DFT results

Within PBE+D3(BJ), Ga$_{2}$CO (Cm) is found to have a volume of 12.6 Å³ per atom.
Mg$_{6}$S$_{2}$Se$_{3}$Te (Pm) was studied in r²SCAN, where its mean distance from Mg to its 4 nearest neighbours equals 2.570 Å.
an InGaAsSb(11-20) slab (P3m1) (4.4 Å thin film) was studied in GGA-PBE, where its mean distance to the nearest neighbour equals 2.538 Å, its distance between the film's outermost nuclei equals 2.789 Å and its shortest distance between two atoms equals 2.444 Å.
A 2D sheet of ordered GaTe$_{0.5}$Se$_{0.5}$ (R3m) (layer count 1) was studied in PBE+D3(BJ), where its mean distance to the nearest neighbour equals 2.513 Å, its height between the outermost atoms equals 4.899 Å and its lattice constant a equals 3.931 Å.
ordered Sn$_{0.25}$Si$_{0.25}$Ge$_{0.5}$ (R3m) was studied in r²SCAN, where its density of states within about 0.4 eV of the Fermi level equals 0.054 states/eV per atom.
A N atom occupying an O lattice site (NO) (4-fold site) in ordered Sn$_{0.5}$Si$_{0.5}$O$_{2}$ (Cmmm) (with 25% nitrogen) was studied in r²SCAN, where its lattice constant a equals 6.293 Å, its lattice constant b equals 6.528 Å, its lattice constant c equals 2.991 Å, its mean distance from the doped site to its 4 nearest neighbours equals 2.063 Å and its change in volume per atom equals 3.637 %.
a Cu$_{4}$Ag$_{3}$Pt(11-20) slab (R3m) (4.1 Å thin film) was studied in GGA-PBEsol, where its work function equals 4.62 eV.
Within r2SCAN+rVV10, a Pb atom occupying an In lattice site (PbIn) (site 2 of 2) in Al$_{2}$GaIn$_{2}$As$_{5}$ (Cm) (sublattice concentration 1/6) (remark: doubtful) is found to have a net spin moment of the cell of 0.280 μB and a largest spin moment on one atom of 0.035 μB.
Within GGA-PBE, a slab cut parallel to the (111) plane of silver (Ag) (≈9-Å-thick layer) is found to have a calculated band gap of 0.00 eV.
Within PBE+D3(BJ), a neutral K vacancy in perovskite KMgF3 (Pm-3m) (40-atom cell, from the pure elements) (remark: doubtful: it includes the strain energy of another functional's geometry) is found to have a formation energy of 6.81 eV.
A Fe atom occupying a Ga lattice site (FeGa) (site 1 of 2) in AlGa$_{2}$As$_{3}$ (P3m1) (sublattice concentration 1/8) was studied in MACE-MPA-0 (machine-learned potential), where its substitution energy equals 1.60 eV.
NaBiTi2O6 (C2/m) was studied in GGA-PBE, where its mean distance from Ti to its nearest neighbour equals 1.738 Å.